* CaCdPH (P63mc), +1% biaxial strain in the (0001) plane: DFT-PBEsol hole effective mass (harmonic mean over directions) 0.590 mₑ, elastic strain energy 1.321 meV atom⁻¹, average in-plane stress (tensile positive) 1.200 GPa
* GaBN2 (P-6m2), at 2 GPa: r2SCAN+D4 (remark: doubtful) hole effective mass (harmonic mean over directions) 0.512 mₑ
* cubic Rb<sub>2</sub>InBiBr<sub>6</sub> (Fm-3m): LAK hole effective mass (harmonic mean over directions) 0.109 mₑ, optical transition energy (median) 3.734 eV
* orthorhombic C<sub>3</sub>H<sub>3</sub>BrO<sub>2</sub> (Cmc2<sub>1</sub>), external pressure of 3 GPa: r2SCAN+rVV10 hole effective mass (harmonic mean over directions) 3.353 mₑ, optical transition energy (median) 8.792 eV
* K2PdHg2Cl8 (C2/m): DFT-r2SCAN (remark: doubtful) hole effective mass (harmonic mean over directions) 4.166 mₑ
* tetragonal Cs<sub>2</sub>InH<sub>5</sub> (P4/mmm): DFT-PBEsol hole effective mass (harmonic mean over directions) 0.689 mₑ, shear modulus (VRH average) 12.64 GPa, Hill-averaged Young's modulus 30.42 GPa, C<sub>11</sub> 34.51 GPa, C<sub>12</sub> 0.29 GPa
* trigonal Al<sub>6</sub>Te<sub>2</sub>Se<sub>3</sub>S (P3m1), under biaxial strain of -1% in the (0001) plane: r2SCAN+D3(BJ) hole effective mass (harmonic mean over directions) 0.327 mₑ, elastic strain energy 1.960 meV atom⁻¹, average in-plane stress (tensile positive) -1.194 GPa
* cubic KNbO<sub>3</sub>: MVS (remark: doubtful) hole effective mass (harmonic mean over directions) 1.453 mₑ
* cubic Li<sub>6</sub>PO<sub>5</sub>I (F-43m): DFT-PBEsol (remark: doubtful) hole effective mass (harmonic mean over directions) 3.155 mₑ
* monoclinic YLuH<sub>2</sub>O<sub>2</sub>S<sub>2</sub> (Pm): DFT-PBEsol hole effective mass (harmonic mean over directions) 0.953 mₑ, optical transition energy (median) 6.467 eV
* trigonal SiC (P3m1), +2% uniaxial deformation along [1-100], cell otherwise fixed: DFT-PBEsol hole effective mass (harmonic mean over directions) 0.551 mₑ, optical transition energy (median) 7.057 eV, elastic strain energy 6.247 meV atom⁻¹, applied uniaxial stress (σ > 0 for tension) 9.618 GPa [experiment: unstrained SiC (6H, P63mc): hole mass 1 m_e]
* cubic LaAlF<sub>6</sub> (Fm-3m), uniaxial strain ∥ [110]: +1%: DFT-HSE06 (remark: doubtful) hole effective mass (harmonic mean over directions) 5.843 mₑ
* pyrochlore Ca<sub>2</sub>Ta<sub>2</sub>O<sub>7</sub>, under biaxial strain of -1% in the (001) plane: DFT-PBEsol hole effective mass (harmonic mean over directions) 1.565 mₑ, elastic strain energy 2.744 meV atom⁻¹, average in-plane stress (tensile positive) -3.128 GPa
* trigonal Ti<sub>3</sub>Br<sub>2</sub>Cl<sub>4</sub> (P3m1): r2SCAN+D3(BJ) hole effective mass (harmonic mean over directions) 0.906 mₑ
* triclinic C<sub>9</sub>H<sub>4</sub>Cl<sub>3</sub>IO (P-1), external pressure of 1.5 GPa: N12 hole effective mass (harmonic mean over directions) 2.465 mₑ
* orthorhombic BaPb<sub>2</sub>Te<sub>2</sub>Se (Immm), in the SrPb<sub>2</sub>Te<sub>2</sub>Se lattice: AK13 (remark: doubtful) hole effective mass (harmonic mean over directions) 0.315 mₑ